First-principles data

## Au4 In1 Mg1 Sc2 (R-3m), (11-20) surface, film 4.7 angstroms in thickness
SOGGA results
E_vac − E_F: 4.1 eV

## Ga7 Te10 (R32), Mn replacing Ga (site 1 of 3), sublattice concentration 1/14
HSE06+SOC results
remark: doubtful: the moment doesn't fit the electron count, so bands are partly filled on this k-mesh
theoretical largest energy gap near the Fermi level: 1.086 eV
total spin moment m_s of the cell: 5.675 μB
maximum spin magnetic moment on a single atom: 4.464 μB
maximum absolute m_orb over all atomic sites: 0.014 μB

## In1 Zr2 (P63/mmc), neutral In vacancy, supercell of 36 atoms
DFT (r2SCAN) results
average DOS within approximately ±0.4 eV of the Fermi level: 1.030 states/eV per atom

## Mo1 S4 Te2 W2 (Cm)
r2SCAN+D3(BJ) results
directionally averaged hole effective mass (harmonic mean): 0.839 m0

## Mg3 Pd1 (P63cm), neutral antisite Mg on the Pd sublattice, supercell of 24 atoms, under palladium-rich conditions
r2SCAN+SOC results
remark: doubtful: it includes the strain energy of another functional's geometry
ΔE_f: 2.9 eV

## PVS4 (P-1), neutral S interstitial, 36-atom cell, from the pure elements
r2SCAN+D3(BJ) results
remark: doubtful: it includes the strain energy of another functional's geometry
ΔE_f: 1.7 eV

## BaTeSe2 (C2/c), (001) surface, 3.6 Å film
hybrid DFT (HSE06) results
ionisation energy: 5.1 eV

## Ge1 Si6 Sn3 (Cm), Ga replacing Sn (site 1 of 3), sublattice concentration 1/9
DFT (LDA) results
ΔE_sub: -0.1 eV

## CaIrNi (C2/m), neutral Ni-on-Ir antisite, 36-atom cell
DFT-PBEsol results
average DOS within approximately ±0.4 eV of the Fermi level: 0.755 states/eV per atom

## Mo1 S1 Se7 W3 (Pm), As replacing Se (site 6 of 7), sublattice concentration 1/14
r2SCAN+rVV10 results
ΔE_sub: 1.5 eV

## Se2 Te1, Bi replacing Te in a sheet, sublattice concentration 1/12
DFT (r2SCAN) results
remark: doubtful: the cells may differ in a second way, such as a distortion that only some of them made, so their differences needn't come from the stated change
ionisation energy: 5.5 eV

## Pt1 Te1 Y2 (R-3m), (11-20) surface, film 6.1 angstroms in thickness
r2SCAN+D3(BJ) results
ionisation energy: 3.2 eV

## Al1 In2 N3 (I-4m2), (100) surface, film 10.1 angstroms in thickness
DFT-PBEsol results
surface energy per unit area: 1.7 J/m2

## In1 Sb1 Sn1 Te4 (R3m), two-dimensional structure, 1 monolayer
HSEsol results
theoretical minimum direct band gap: 1.052 eV

## Ge1 Pd1 Se4, neutral Pd vacancy in a sheet, 36-atom cell, μ_i = μ_i(pure element)
hybrid DFT (HSE06) results
remark: doubtful: it includes the strain energy of another functional's geometry
ΔE_f: 5.4 eV

## Cr2AlC (R3m), Ti substituting for Cr (site 2 of 2), 1 in 14
DFT (r2SCAN) results
ΔE_sub: -1.4 eV

## Fe1 Nb2 Pd1 (P4/mmm), (110) surface, film 4.0 angstroms in thickness
hybrid DFT (HSE06) results
theoretical energy band gap: 0.0 eV

## I1 Pd1 Te1 (P42/mmc), Se replacing Te, sublattice concentration 1/8
DFT (r2SCAN) results
lattice constant a: 7.959 angstrom
c: 5.669 angstrom
doped-site bond distance d_avg, averaged over the 4 nearest neighbours: 2.666 angstrom
ΔV/V (per-atom volumes): -1.028 %

## Ba8Au2P (C2/m)
hybrid DFT (HSE06) results
average DOS within approximately ±0.4 eV of the Fermi level: 0.899 states/eV per atom

## β-MoGe2 (I4/mmm), W substituting for Ge, 1 in 18
DFT-PBEsol results
average DOS within approximately ±0.4 eV of the Fermi level: 0.368 states/eV per atom

## Ir3 Ru7 (P-6m2)
DFT-PBEsol results
bulk modulus B_0: 360 GPa

## Ge2 S1 Sb4 Te7 (Cm), neutral Te vacancy (site 2 of 7), 42-atom cell, μ_i = μ_i(pure element)
rVV10 results
ΔE_f: 1.4 eV

## Hg1 Mg1 Tl1 Y1 (F-43m), neutral Mg vacancy, 32-atom cell, μ_i = μ_i(pure element)
DFT (r2SCAN) results
ΔE_f: 1.0 eV

## PtS (platinum(II) sulfide) (P42/m), Ru replacing Pt (site 3 of 3), 6.25% Ru doping
DD-r2SCANH results
theoretical largest energy gap near the Fermi level: 0.651 eV
theoretical HOMO-LUMO energy gap ΔE_HL: 0.651 eV
lab value: undoped PtS (P42/mmc): optical gap 0.8 eV (300 K, direct)

## Ca1 Cu1 La1 Te3 (Cmcm), Li replacing Cu, sublattice concentration 1/6
TM results
remark: doubtful: it includes the strain energy of another functional's geometry
ΔE_sub: -1.4 eV

## Co2 Ta1 (Fd-3m), vanadium replacing Ta, sublattice concentration 1/8
DFT (LDA) results
average DOS within approximately ±0.4 eV of the Fermi level: 1.470 states/eV per atom
spin polarization near E_F: -4.25 %
total spin moment m_s of the cell: 2.813 μB
maximum spin magnetic moment on a single atom: 0.182 μB

## LaCu2GaGe (P4/nmm)
PET-OMAD-S (machine-learned potential) results
formation energy from the elements: -0.5 eV/atom

## N3 Rh1 Sr3 (P63/m), neutral N vacancy, 28-atom cell, μ_i = μ_i(pure element)
hybrid DFT (HSE06) results
remark: doubtful: it includes the strain energy of another functional's geometry
ΔE_f: 0.8 eV

## B1 Ga3 In4 Sb8 (P3m1)
r2SCAN+rVV10 results
remark: doubtful: it includes the strain energy of another functional's geometry
formation energy from the elements: 0.0 eV/atom

## Bi1 Cu2 La5 (I4/mcm), Ba replacing La (12-fold site), sublattice concentration 1/20
DFT-PBEsol results
ΔE_sub: 0.3 eV

## SiO2 (silica) (Cmc21)
HSEsol results
theoretical largest energy gap near the Fermi level: 7.377 eV
theoretical HOMO-LUMO energy gap ΔE_HL: 7.377 eV
lab value: SiO2 (amorphous, fused silica): band gap 9.0 eV (298 K)

## Cs1 Cu1 F3 (P4/mbm), (101) surface, film 11.7 angstroms in thickness
CHGNet 0.3.0 (machine-learned potential) results
surface energy per unit area: 0.2 J/m2